1. initially bare Ru(0001), after adsorbing 7.9 Br per nm², removal of one surface atom as RuBr(g), 0.76 nm² cell: rev-vdW-DF2//r2SCAN+rVV10 (remark: not checked against measurements; an upper bound) lowest removal energy found among the sites, with any ligands supplied by the surface 7.17 eV
2. initially bare Ge(100), with buckled dimers (p(2×2)), after adsorbing 3.1 HCl per nm², removal of one surface atom as GeCl2(g), 1.28 nm² cell: RPBE//r2SCAN+rVV10 (remark: not checked against measurements; an upper bound) lowest removal energy found among the sites, with any ligands supplied by the surface 2.96 eV
3. initially bare amorphous InGaZnO4, after adsorbing 6.0 HBr per nm², removal of one surface atom as InBr3(g), 1.16 nm² cell: RPBE//r2SCAN+rVV10 (remark: not checked against measurements; a rebuilt layer, which a real surface needn't reach; an upper bound; one patch of a glass that a learned potential made) lowest removal energy found among the sites, with any ligands supplied by the surface 0.99 eV
4. Cl-passivated Si0.5Ge0.5(100)-2×1 (1 Cl/dimer atom) at an added O coverage of 3.3 atoms nm⁻², removal of one surface atom as GeO(g), cell area 1.23 nm²: HSE06//r2SCAN+rVV10 (remark: not checked against measurements; a rebuilt layer, which a real surface needn't reach; an upper bound; one random arrangement of the alloy) lowest removal energy found among the sites, with any ligands supplied by the surface 4.65 eV